Simulation summary

Calculations on the reaction Mo(C6H6)2 → C12H11Mo* + H* (by C-H scission) at a full inhibitor layer of acetic acid (bound by AcOH → C2H3O* + O* + ½ H2; 3.9 per nm²) on pristine Mo(110) (1.54 nm² cell, gas at 10 Pa) with transition-state theory on r2SCAN+rVV10 (remark: not checked against measurements; a structure isn't fully relaxed; assumes that the H is carried off; the top may be a constrained point on the way into the layer; with estimated vibrations) yield a log10(net TOF / s⁻¹) at 150 °C, without competing reactions of -13.9, a log10(net TOF / s⁻¹) at 250 °C, without competing reactions of -10.7 and a log10(net TOF / s⁻¹) at 350 °C, without competing reactions of -9.1. Calculations on an H atom (neighbours Zn at 1.67 Å (which has 3 O), In at 1.89 Å (2 O); nearest O at 2.85 and 2.98 Å) at an O vacancy holding one H (charge -1; as H on metal; the missing O was bonded to 2 In and 2 Zn; nearest metals In at 1.5 Å, In at 2.1 Å, Zn at 2.5 Å, Zn at 2.6 Å and Ga at 3.9 Å) in low-density amorphous InGaZnO4 (5.24 g/cm³) with DFT-r2SCAN (remark: such values missed their lab check, which had only other elements; a learned potential made the glass; metals trap two of the electrons, and in HSE06 such forms are almost never as stable as charge +1) yield a quadrupolar coupling C_Q(²H) of 0.076 MHz and an EFG asymmetry parameter η of 0.11. Calculations on Cd3In (space group Pm-3m) with LAK (remark: not checked against measurements; the lattice has imaginary phonons at 295 K in one or more functionals) yield an areal ballistic conductance for transport normal to the (001) plane of 0.899 ×10¹⁵ S/m², an areal ballistic conductance for transport normal to the (110) plane of 0.893 ×10¹⁵ S/m², an areal ballistic conductance for transport normal to the (111) plane of 0.875 ×10¹⁵ S/m² and an orientation-averaged ballistic conductance per unit area of 0.889 ×10¹⁵ S/m². Calculations on Ta at the Σ5 symmetric tilt grain boundary on the (210) plane with [001] tilt axis in fcc Cu (one solute atom per 0.86 nm²) with DFT-r2SCAN (remark: not checked against measurements) yield a surface segregation energy from a substitutional site in bulk Cu, solute left at its as-cleaved site (negative if bound) of 1.10 eV. Calculations on wurtzite GaN with Sc on 16.7% of the cation sites ((0001) film at -2% biaxial strain, one quasi-random Ga40Sc8N48 cell, uniform polarization reversal through the layered hexagonal structure) with DFT (LDA) (remark: not checked against measurements) yield a switching barrier Eb of 565.8 meV per formula unit and an energy difference between the reversed and initial states at fixed dopant positions of 0.5 meV per formula unit. With r2SCAN+rVV10, we obtain for wurtzite-type GaN with indium substituted on 8.33% of the cation sites ((0001) film at -3% biaxial strain, one quasi-random Ga44In4N48 cell, single domain) a clamped-ion e33 of -0.96 C/m2, an e33, ionic part of 1.48 C/m2 and a frozen-ion elastic constant C33 of 507 GPa. With DD-RSH-CAM, we obtain for a S-for-O substitution in rhombohedral yttrium oxide fluoride (space group R-3m) a nearest-neighbour distance dNN of S (neighbour: O), charge +6 of 1.49 angstrom, a sulfur displacement from the lattice site in the +6 charge state of 1.11 angstrom, a nearest-neighbour distance dNN of S (neighbour: O), charge +2 of 1.65 angstrom, a sulfur displacement from the lattice site in the +2 charge state of 0.25 angstrom, a nearest-neighbour distance dNN of S (neighbour: Y), charge 0 of 2.51 angstrom and a sulfur displacement from the lattice site in the 0 charge state of 0.30 angstrom. With HSE06 on r2SCAN geometries, we obtain for a Ga atom (bonded to 4 O at 1.85 to 1.96 Å) in amorphous oxide of In and Ga in the atomic ratio 1:5 (defect-free, quenched sample 2) (remark: such values missed their lab check; a learned potential made the glass) a ⁷¹Ga quadrupolar coupling constant C_Q of 28.6 MHz. Calculations on the removal of one surface atom as H2O(g) on hydroxylated α-phase Al2O3(0001) with 15.3 bridging OH per nm², after adsorbing 1.5 HCl per nm² (1.37 nm² cell) with HSE06//r2SCAN+rVV10 (remark: not checked against measurements; an upper bound) yield a minimum removal energy over the sites sampled, any ligands coming from the surface of 1.06 eV. With PBEsol+SOC + Landauer transport, we obtain for bcc-W ATGB Σ3 (110)/(114) (tilt axis [1-10]) (remark: the same calculation in r2SCAN missed its lab check) a RA product of 1.76 fΩ m², a mean electron reflection probability for incidence from the (110) grain of 56.1 %, a mean electron reflection probability for incidence from the (114) grain of 59.3 % and an area-normalized Landauer conductance of 0.3286 ×10¹⁵ S/m². Calculations on interstitial Cu in monoclinic hafnium dioxide (charge +2, spin 1/2, about Ci symmetry, nucleus: Hf with 7 O at 2.03 to 2.25 Å, 3.78 Å from the atom with the most spin, mean of 2 alike) with DD-PBE0 on HSE06 geometries (remark: hardly checked against measurements for such a metal; the isotropic part lacks core polarization) yield an A_iso(¹⁷⁷Hf) of 1.65 MHz and a ¹⁷⁷Hf anisotropic hyperfine parameter b (A∥ = a + 2b) of 0.63 MHz. Calculations on polar orthorhombic (Pca21) ZrO2 with Ge on 12.5% of the cation sites, with the dopants clustered on neighbouring sites (stress-free, Zr28Ge4O64 cell, uniform polarization reversal with oxygen crossing the cation planes, through Pbcm) with DFT-r2SCAN (remark: not checked against measurements) yield a switching barrier Eb of 186.9 meV per formula unit, an energy difference between the reversed and initial states at fixed dopant positions of 0.0 meV per formula unit and a Psp (half the switching charge along c) of 85.4 μC cm⁻².